According to PBE0-D3(BJ)//ωB97X-D3(BJ), the product complex (PC) for the abstraction WCl₆(g) + GeH₃(g) → WCl₅(g) + GeH₃Cl(g) (spin multiplicity 2) (remark: not checked against measurements; strong spin-orbit coupling is left out) has an enthalpy at 298 K with respect to the infinitely separated reactants of -211.7 kJ/mol.

According to PBE0-D3(BJ)//ωB97X-D3(BJ), the reactant complex of the gas-phase oxidative addition Pt(acac)2 + N2H4 → Pt(acac)2(NH2)2 (singlet; acac: acetylacetonate) (remark: not checked against measurements) has an enthalpy at 298 K with respect to the infinitely separated reactants of -25.6 kJ/mol.

At the r²SCAN-D4//ωB97X-D3(BJ) level, the reactant complex of the gas-phase protolysis CuI + (CH3)2NNH2 → Cu(CH3N(CH3)NH) + HI (calculated as a singlet) (remark: not checked against measurements) shows an enthalpy at 298 K with respect to the infinitely separated reactants of -174.1 kJ/mol.

According to r²SCAN-D4//ωB97X-D3(BJ), the reactant complex of the gas-phase insertion ScCp2Cl + SiCl2 → Sc(SiCl3)Cp2 (calculated as a singlet) (remark: not checked against measurements) has an enthalpy at 298 K with respect to the infinitely separated reactants of -116.0 kJ/mol.

According to PBE0-D3(BJ)//ωB97X-D3(BJ), the reactant complex of the gas-phase oxidative addition Cu(acac) + CH3CH2I → Cu(C2H5)(acac)I (singlet; acac: acetylacetonate) (remark: not checked against measurements) has an enthalpy at 298 K with respect to the infinitely separated reactants of -95.2 kJ/mol.

At the r²SCAN-D4//ωB97X-D3(BJ) level, the reactant complex of the gas-phase abstraction Rh(Me-amd)(CO)2 + NH2 → Rh(CH3NC(CH2)NCH3)(CO)2 + NH3 (doublet; Me-amd: N,N'-dimethylacetamidinate) (remark: not checked against measurements) shows an enthalpy at 298 K with respect to the infinitely separated reactants of -18.0 kJ/mol.

According to PBE0-D3(BJ)//ωB97X-D3(BJ), the reactant complex of the gas-phase protolysis ScCp2Cl + HCOOH → Sc(HCOO)Cp2 + HCl (calculated as a singlet) (remark: not checked against measurements) has an enthalpy at 298 K with respect to the infinitely separated reactants of -109.3 kJ/mol.

At the r²SCAN-D4//ωB97X-D3(BJ) level, the product complex (PC) for TaH₃Cl₂ + H₂ → TaH₄Cl + HCl (protolysis, gas phase) (calculated as a singlet) (remark: not checked against measurements) shows an enthalpy at 298 K with respect to the infinitely separated reactants of 166.0 kJ/mol.

At the ωB97M-V//ωB97X-D3(BJ) level, the reactant complex of the gas-phase addition Mo((CH3)3CN)2(N(CH3)2)2 + BH3 → MoH(BH2NC(CH3)3)((CH3)3CN)(N(CH3)2)2 (calculated as a singlet) (remark: not checked against measurements) shows an enthalpy at 298 K with respect to the infinitely separated reactants of -163.8 kJ/mol.

At the PBE0-D3(BJ)//ωB97X-D3(BJ) level, the reactant complex of the gas-phase ligand exchange AlH2(C2H5) + BH3 → AlH3 + BH2CH2CH3 (singlet) (remark: not checked against measurements) shows an enthalpy at 298 K with respect to the infinitely separated reactants of -188.2 kJ/mol.

According to PW6B95-D3(BJ)//ωB97X-D3(BJ), an intermediate of the gas-phase addition Nb((CH3)3CN)(N(CH3)2)3 + BCl3 → Nb(BCl2NC(CH3)3)(N(CH3)2)3Cl (total spin 0, having both the existing and the new bonds) (remark: not checked against measurements) has an enthalpy at 298 K with respect to the infinitely separated reactants of -136.5 kJ/mol.

According to r²SCAN-D4//ωB97X-D3(BJ), the reactant complex of the gas-phase reaction Rh(Me-amd)(CO)₂ + HBr → RhH(Me-amd)Br(CO)₂ (oxidative addition) (singlet; Me-amd: N,N'-dimethylacetamidinate) (remark: not checked against measurements) has an enthalpy at 298 K with respect to the infinitely separated reactants of -45.0 kJ/mol.

At the PBE0-D3(BJ)//ωB97X-D3(BJ) level, the pre-reaction complex of the gas-phase protolysis Pt(CH₃)(OH)(CO)₂ + H₂O → Pt(OH)₂(CO)₂ + CH₄ (calculated as a singlet) (remark: not checked against measurements) shows an enthalpy at 298 K with respect to the infinitely separated reactants of -31.9 kJ/mol.

According to PW6B95-D3(BJ)//ωB97X-D3(BJ), the complex formed between MoCl₄ and SiCl₃ prior to the gas-phase abstraction yielding MoCl₃ and SiCl₄ (S = 3/2) (remark: not checked against measurements) has an enthalpy at 298 K with respect to the infinitely separated reactants of -51.3 kJ/mol.

At the r²SCAN-D4//ωB97X-D3(BJ) level, the product complex of the gas-phase ligand exchange MoO2Cl2 + In(CH3)3 → MoO2(CH3)Cl + In(CH3)2Cl (singlet) (remark: not checked against measurements) shows an enthalpy at 298 K with respect to the infinitely separated reactants of -111.9 kJ/mol.

At the r²SCAN-D4//ωB97X-D3(BJ) level, the product complex of the gas-phase protolysis Sc(Me-amd)Cp2 + HCOOH → Sc(HCOO)Cp2 + HMe-amd (singlet; HMe-amd: N,N'-dimethylacetamidine, Me-amd: N,N'-dimethylacetamidinate) (remark: not checked against measurements) shows an enthalpy at 298 K with respect to the infinitely separated reactants of -119.8 kJ/mol.